formula & case & functional & remark & result \\
\hline
Mo replacing Ni at the Σ11 (113)[1-10] STGB in fluorite-structure NiSi2 & 0.72 nm² per solute atom & RPBE & not checked against measurements; the cut leaves faces that lie above the crystal's plain ones & solute-induced change in the work of separation per solute atom in the Rice-Wang model, lowest-energy site on either fracture surface (negative = embrittling) 0.53 eV \\
4H-SiC(0001), with one H on each top Si atom & one impact of a neutral 25 eV Ar atom, incident along the normal, aimed at a point 0.1 Å from the highest Si atom, on a line that passes 0.10 Å from H 1.5 Å above the top and 0.10 Å from Si at the top, slab at 0 K, at the moment of the greatest force on the projectile & r2SCAN molecular dynamics & one trajectory, not a mean & projectile force F_proj 18.5 eV/Å; distance between the projectile and the nearest H atom 1.28 angstrom; instantaneous penetration depth of the projectile from the topmost host atom (negative above it) -2.24 angstrom; projectile kinetic energy E_k 14.71 eV \\
bare cubic TaN(100), distorted & C atom (bonded to O and W; one of 4 alike) of intact adsorbed W(CO)6, coverage 0.65 per nm² & PBEsol ΔSCF on r2SCAN+rVV10 geometries & its lab check passed, but had no case like this; the thin slab distorts; the surface is metastable, as it has a lower form; a lower magnetic state wasn't used; the slab is probably too thin, so it may be 0.4 eV off & binding energy of the C 1s photoemission line (zero at the Fermi level, calibrated using one measured line) 286.20 eV \\
single Ga atom on freestanding monolayer 1H-TaS2 with an O_S substitutional defect in the upper face & activated state for permeation through the membrane & rev-vdW-DF2 & - & height above the mid-plane of the sheet -1.21 angstrom; Bader charge on the Ga atom 0.71 e; Hirshfeld spin population of Ga, N↑ − N↓ 0.00 μB; M_tot 0.0 μB; nearest-neighbor Ga–S distance 2.16 angstrom; nearest-neighbor Ga–Ta distance 2.48 angstrom \\
GaP (F-43m) with Ge replacing 1.56% of the Ga atoms (3.9×10²⁰ cm⁻³) & periodically doped with neutral impurities, r2SCAN cell parameters from before doping, excluding SOC & TASK on r2SCAN geometries & not checked against measurements; its carriers are neither clearly free nor bound & computed mean energy of the minority-spin in-gap impurity band above the valence band maximum 2.29 eV; computed bottom of the in-gap minority-spin impurity band, measured from the valence band maximum 2.02 eV; computed top of the minority-spin in-gap impurity band relative to the VBM 2.38 eV; occupation of the minority-spin impurity band in the band gap 44 %; projection of the spin-down (minority) in-gap impurity band onto the Ge atom 23 %; weight on the first coordination shell of Ge of the minority-spin impurity band (IB) within the bandgap 33 % \\
hexagonal boron nitride & B–Mg complex (B_N–Mg_B), in the 0 charge state with spin 1/2, roughly C1 point symmetry, at the measured lattice & PBEsol on HSE06 geometries & - & spin population summed over all B atoms 0.69 electrons; spin population summed over all Mg atoms 0.07 electrons; spin population summed over all N atoms 0.24 electrons \\
Si–O bond cleavage in Si(GeH3)3-OH (a cluster model of SiGe) by HF2⁻ in aqueous solution & extra explicit waters: 3, etchant: 1 M, mechanism: associative & ωB97M-V/C-PCM//B3LYP-D4 & this method missed its lab check; the change with temperature is unreliable & lg(k/s⁻¹) per bond from Eyring theory at 80 °C and c(etchant) = 1 mol/L 3.3 \\
monoclinic zirconia & Cl–La complex (Cl_O–La_Zr), lowest-energy structure taken separately for each charge & DFT (r2SCAN) & not checked against measurements & V_rel (q = 0) 14.4 Å3; slope of the defect formation energy versus biaxial strain in the (001) plane (tensile positive) for charge state 0 -447 meV/%; slope of defect formation energy vs. axial tensile strain, uniaxial stress in the [100] direction, q = 0 -62 meV/% \\